Calculated properties

With r2SCAN+rVV10, we obtain for C14H11O4Rb (space group C2/c) a hole effective mass along b of 1.0 m₀ and a m_h* along c of 19 m₀. With DFT-r2SCAN, we obtain for K2SrCdF6 (space group P21/c, no. 14) a hole effective mass along b of 2.9 m₀, a hole effective mass along a of 3.1 m₀ and an effective mass of holes along c* of 4.3 m₀. With r2SCAN+rVV10, we obtain for K2MgSn2S6 (space group C2/m, no. 12) a hole effective mass along a of 0.50 m₀, a hole effective mass along b of 0.64 m₀ and an effective mass of holes along c* of 22 m₀. With r2SCAN+rVV10, we obtain for C10H12ClN3O (space group P-1) an effective mass of holes at 15° to the b-axis of 7.3 m₀ and an effective mass of holes in a direction inclined at 16° to [1−1−1] of 9.7 m₀. Calculations on CsPO2S (space group P21/c, no. 14) with DFT-r2SCAN yield a hole effective mass along b of 28 m₀ and a hole effective mass at 4° from the c* axis of 40 m₀. Calculations on CoSbO2Br (space group P21/m, no. 11) with r2SCAN+U+rVV10 yield an effective mass of holes in a direction inclined at 8° to [101] of 0.63 m₀, a hole effective mass along b of 1.0 m₀ and an effective mass of holes in a direction inclined at 20° to [10−1] of 5.0 m₀. Calculations on C3H7ClN6 (space group C2/m, no. 12) with r2SCAN+rVV10 yield a hole effective mass along b of 4.3 m₀, an effective mass of holes in a direction inclined at 3° to [10−1] of 4.6 m₀ and a hole effective mass at 22° from the c* axis of 17 m₀. With r2SCAN+U, we obtain for CrPaZrO6 (space group P-31c, no. 163) a m_h (∥ ab) of 5.2 m₀ and a m_h* along c of 2.3 m₀.